First-principles data

1. Sr6CaHf(BO3)6 in R-3: r2SCAN elastic constant C11 114 GPa, elastic constant C12 34.7 GPa, elastic constant C13 44.8 GPa, elastic constant C33 158 GPa, elastic constant C44 46.5 GPa, elastic constant C14 -2.6 GPa
2. monoclinic VB2F8 in #15: r2SCAN+U B_0 14 GPa
3. rhombohedral ferrous sulphite (FeSO3) in #148: r2SCAN+U effective mass of holes in the a–b plane 48 m_0, hole effective mass along [001] 19 m_0
4. orthorhombic Ni3Co3V2 in #47: r2SCAN E_form -0.1 eV per atom
5. tetragonal Cu2Pt3Rh in #123: r2SCAN elastic constant C11 373 GPa, elastic constant C12 133 GPa, elastic constant C13 192 GPa, elastic constant C33 270 GPa, elastic constant C44 109 GPa, elastic constant C66 66.4 GPa
6. monoclinic Sr3SbP in #14: r2SCAN+rVV10 electron effective mass 0.31 m_0
7. hexagonal In3RhSc8 in #186: r2SCAN unscreened Drude plasma energy 1.00 eV, unscreened plasma energy (minimum over polarisation directions) 0.84 eV, lowest plasmon frequency 12.89 eV, LSPR quality factor −ε′/ε″ (λ = 633 nm) 0.03, solar absorptance of an opaque sample 46 %, daylight transmittance of a 10 nm film 29 %
8. trigonal ScGdCs2S4 in #164: r2SCAN+rVV10 electron effective mass 0.67 m_0
9. orthorhombic Sn4Ni4Sc3 in #71: r2SCAN reflectance at a wavelength of 450 nm 47 %, reflectance at a wavelength of 550 nm 45 %, reflectance at a wavelength of 633 nm 48 %, reflectance at a wavelength of 650 nm 48 %
10. monoclinic Mn5Mg4Te3O18 in #15: r2SCAN+U effective hole mass parallel to b 15 m_0
11. triclinic C4H4BrCu3N6 in #2: HSE06 calculated direct band gap 3.51 eV, calculated band gap in the presence of spin-orbit coupling 3.45 eV
12. tetragonal Zn11Pr in #141: r2SCAN shear modulus 58.1 GPa, tensile modulus 145 GPa, ν 0.24, density 7.65 g/cm³, inverse volume compressibility 94.2 GPa, A_U 0.04 [experimental value: density 7.35 g/cm³ (BaCd11 type, X-ray density, X-ray powder diffraction)]
13. ZrCo2Al5 in I4/mmm: r2SCAN interband contribution to ε_2 at 0.5 eV 39, interband contribution to ε_2 at 0.75 eV 29, interband contribution to ε_2 at 1 eV 27, interband contribution to ε_2 at 1.25 eV 26, interband contribution to ε_2 at 1.5 eV 20, interband contribution to ε_2 at 2 eV 17
14. rhombohedral CmAt3 in #148: HSE06 calculated band gap 3.2 eV
15. Sr2VF6 in P21/c: r2SCAN+U electron effective mass 0.54 m_0
16. rhombohedral SnSc2CoO6 in #146: r2SCAN+U calculated direct band gap 3.44 eV, calculated band gap in the presence of spin-orbit coupling 3.40 eV
17. orthorhombic Ni2Mg5La in #71: r2SCAN elastic constant C44 18.3 GPa, elastic constant C55 15.7 GPa, elastic constant C66 44.2 GPa
18. Ba3Au4Si4 in C2/m: r2SCAN calculated band gap 0.0 eV
19. cubic Sn2Sr6NSe in #225: r2SCAN+rVV10 volume 33 Å3/atom
20. C2H6CsF2Ga in C2/c: r2SCAN+rVV10 nearest-neighbour C–H distance 1.09 Å, nearest-neighbour Ga–F distance 1.86 Å, nearest-neighbour Cs–F distance 2.87 Å
21. rhombohedral Pt3Mg2Ge in #166: r2SCAN interband contribution to ε_2 at 3 eV 9.2, interband contribution to ε_2 at 5 eV 6.2
22. tetragonal BiYO2F2 in #115: r2SCAN electron effective mass in the ab plane 0.42 m_0, c-axis electron effective mass 0.53 m_0
23. orthorhombic potassium tetrafluorogallate (KGaF4) in #63: r2SCAN E_form -3.0 eV per atom
24. rhombohedral Ni2MgBiO6 in #146: r2SCAN+U calculated band gap in the semiconducting spin channel 1.92 eV
25. L12 NiFe3: r2SCAN magnetic moment at the Fe site 2.94 μ_B, magnetic moment at the Ni site 0.76 μ_B
26. LiTl3Co2Cl8 in P-3m1: r2SCAN+U+rVV10 energy separation to the next valence band of the same spin 0.00 eV
27. orthorhombic Cr2Ba3SbO9 in #40: r2SCAN+U depth of the opposite-spin VBM below the overall VBM 0.83 eV, energy of the other spin channel's band edge above the conduction band minimum 2.77 eV
28. K2PrBr5 in Pnma: r2SCAN+rVV10 average atomic basin volume of potassium from Bader analysis 21.1 Å^3, average atomic basin volume of praseodymium from Bader analysis 20.1 Å^3, average atomic basin volume of bromine from Bader analysis 38.0 Å^3
29. tetragonal RuNi2Nb2 in #127, 99Ru nuclear gamma resonance (NGR) spectrum: r2SCAN isomer shift (IS) at the Ru site relative to Ru metal -0.11 mm/s, nuclear quadrupole coupling constant of ruthenium 0.38 mm/s, principal EFG component V_zz at the Ru site 4.96 ×10²¹ V/m², EFG asymmetry parameter η at the Ru site 0.00
30. orthorhombic ZnCuBa2 in #38: r2SCAN unscreened Drude plasma energy 3.18 eV, unscreened plasma energy (minimum over polarisation directions) 2.61 eV, lowest plasmon frequency 6.83 eV, LSPR quality factor −ε′/ε″ (λ = 633 nm) 1.1, solar absorptance of an opaque sample 36 %, daylight transmittance of a 10 nm film 49 %
31. CeNbO4I in C2/m: r2SCAN worst-axis ρ_0λ 794 ×10⁻¹⁶ Ω m², transport spin polarization -81 %
32. orthorhombic Cu4Zr2ScSi4 in #71: r2SCAN lightness in the CIE L*a*b* color space 76, CIELAB a* (+ red, − green) 1, b* (CIELAB color) -1, colour coordinate C* (CIELAB) 1